Calculated properties

HSE06 hybrid DFT run on monoclinic hafnium dioxide (P2_1/c, No. 14), Y-on-Hf substitution paired with H in an interstitial position, charge +1, spin 1/2, about C1 symmetry, nucleus: O with 3 Hf at 2.05 to 2.14 Å, 2.68 Å from the atom with the most spin finished: a_iso(¹⁷O) = -2.01 MHz, ¹⁷O anisotropic HFCC A_aniso (A∥ = A_iso + 2A_aniso) = -4.03 MHz, oxygen-17 quadrupole coupling constant (QCC) = -0.56 MHz, nuclear quadrupole coupling asymmetry η = 0.53, Voronoi spin population of the atom = 0.021 electrons, p contribution to the site's PAW-sphere spin magnetisation = 0.020 electrons
PBEsol on HSE06 geometries run on monoclinic ZrO2 (P21/c), Tc on Zr's site, charge 0, spin 3/2, about C1 symmetry, nucleus: O with 3 Zr at 2.08 to 2.16 Å, 2.77 Å from the atom with the most spin finished: a_iso(¹⁷O) = -6.21 MHz, ¹⁷O anisotropic HFCC A_aniso (A∥ = A_iso + 2A_aniso) = -1.84 MHz, oxygen-17 quadrupole coupling constant (QCC) = 1.38 MHz, Voronoi spin population of the atom = 0.040 electrons
HSE06 hybrid DFT run on sapphire (aluminium oxide), Au-on-Al substitution, charge +1, spin 1/2, about C1 symmetry, nucleus: O with 3 Al at 1.86 to 2.00 Å and 1 Au at 1.97 Å, 1.97 Å from the atom with the most spin finished: a_iso(¹⁷O) = -10.4 MHz, ¹⁷O anisotropic HFCC A_aniso (A∥ = A_iso + 2A_aniso) = -4.90 MHz, oxygen-17 quadrupole coupling constant (QCC) = -7.74 MHz, nuclear quadrupole coupling asymmetry η = 0.41, Voronoi spin population of the atom = 0.023 electrons, local s-channel spin population (PAW-sphere projection) = 0.001 electrons